| crystal | symmetry | case | method | remark | result | measured |
|---|---|---|---|---|---|---|
| zirconium digermanide | #63 | - | r²SCAN | - | mean formation energy of a set of vacancies 0.99 eV | - |
| Rb<sub>2</sub>TiTe<sub>2</sub>Se | #2 | - | r2SCAN+rVV10 | - | atomic volume 39.0 Å3/atom | - |
| YGa11Al4P16 | I-42m | no spin | r2SCANh | - | heat of formation -0.61 eV/atom | - |
| La<sub>2</sub>AlGe<sub>2</sub> | #71 | - | r²SCAN | - | density ρ 6.08 g/cm3; signed distance to the hull of all other phases (positive above) 74 meV/atom; crystal binding energy relative to isolated atoms 4.63 eV/atom; D(E<sub>F</sub>) 0.39 per eV per atom | - |
| Cu2CdSiSe4 | I-42m | - | r²SCAN | - | atomic volume 22.4 Å3/atom | - |
| HoMn6Ge6 | P6/mmm | (0001) surface | r²SCAN | - | surface energy γ 1.61 J m⁻² | - |
| Hg15Cd16CoO16Se16 | P1 | - | r²SCAN | - | heat of formation -0.64 eV/atom | - |
| Fe<sub>4</sub>Ti<sub>2</sub>O<sub>9</sub> | #9 | - | r²SCAN | - | density ρ 5.02 g/cm3; signed distance to the hull of all other phases (positive above) 34 meV/atom; crystal binding energy relative to isolated atoms 5.83 eV/atom | - |
| TiTc2Sb | Fm-3m | (210) surface | GGA-PBEsol | - | surface energy γ 2.37 J m⁻² | - |
| NiPdTe | #62 | temperature: 800 | PET-MAD, by classical dynamics | - | average coefficient of linear thermal expansion between 300 K and 800 K from MD simulations using a universal machine-learning potential 20.0 ppm/K | - |
| ordered GeTe<sub>0.125</sub>Se<sub>0.875</sub> | #2 | - | r2SCAN+D4 | - | heat of formation -0.19 eV/atom | - |
| cobalt sulfarsenide | #31 | - | r2SCAN+rVV10 | - | density ρ 6.31 g/cm3; signed distance to the hull of all other phases (positive above) -80 meV/atom; crystal binding energy relative to isolated atoms 4.23 eV/atom | CoAsS (cobaltite, Pca21): density = 6.275 g/cm³ (X-ray) |
| CdZn<sub>4</sub>Te<sub>4</sub>S | #44 | - | HSE | - | calculated band gap 2.02 eV | - |
| Sc<sub>6</sub>C<sub>3</sub>Se<sub>2</sub> | #12 | - | r²SCAN | the magnetic order is undecided | total magnetic moment per atom 0.09 μ_B/atom | - |
| AlZr<sub>6</sub>N<sub>4</sub> | #194 | - | r²SCAN | - | modulus of elasticity in shear 118 GPa; tensile modulus 291 GPa | - |
| Ba<sub>2</sub>S<sub>3</sub> | #109 | - | r²SCAN | - | electronic part of the relative permittivity at the r²SCAN level 4.90 | - |
| NdMgHg | #189 | - | r²SCAN | 4f levels left out | calculated band gap 0.00 eV | - |
| (10-11)-oriented Co<sub>3</sub>GaPb<sub>2</sub> surface | #191 | - | r²SCAN | - | surface energy γ 0.56 J m⁻² | - |
| UPt8 | I4/mmm | (110) surface | r2SCAN+rVV10 | - | work function 5.40 eV | - |
| TlIn2I3 | Cmcm | - | HSE | - | calculated band gap 1.85 eV | - |
| Sr2Sn | Pnma | (100) surface | r²SCAN | - | surface energy γ 0.58 J m⁻² | - |
| FeTiTaO6 | P42nm | - | r2SCAN+U | - | calculated E<sub>g</sub> (direct) 2.44 eV | - |
| Li2AgF4 | P21/c | - | r²SCAN | - | atomic volume 10.7 Å3/atom | - |
| ThCo2Al5 | Immm | - | r²SCAN | - | total magnetic moment per atom 0.00 μ_B/atom | - |
| (11-1)-oriented TmMoO<sub>4</sub> surface | #15 | - | r²SCAN | - | surface energy γ 1.18 J m⁻² | - |
| Rh<sub>3</sub>Ge<sub>2</sub>Si | #1 | - | r²SCAN | - | atomic volume 14.3 Å3/atom | - |
| ordered MgTe<sub>0.75</sub>Se<sub>0.25</sub> | #25 | - | HSE | - | calculated E<sub>g</sub> (direct) 2.95 eV; calculated fundamental gap including spin–orbit effects 2.73 eV | - |
| Sr4Al6O12S | I-43m | - | r²SCAN | - | density ρ 3.07 g/cm3; signed distance to the hull of all other phases (positive above) 8 meV/atom; crystal binding energy relative to isolated atoms 6.10 eV/atom | - |
| Sc<sub>3</sub>CrO<sub>6</sub> | #148 | neutral missing O atom (VO), O-rich chemical potentials | r2SCAN+U | - | E<sub>f</sub> 6.35 eV | - |
| (0001)-oriented Hf<sub>2</sub>TiN surface | #194 | - | r2SCAN+rVV10 | - | surface energy γ 2.23 J m⁻² | - |
| Rb<sub>16</sub>Hg<sub>7</sub>CrF<sub>32</sub> | #123 | - | r2SCAN0 | the magnetic order is undecided | maximum atomic magnetic moment μ<sub>max</sub> 2.45 Bohr magnetons; magnetisation μ<sub>0M</sub> 0.04 T | - |
| Ba2ZnMoO6 | Fm-3m | - | r2SCAN+U | - | modulus of elasticity in shear 63 GPa; tensile modulus 164 GPa | - |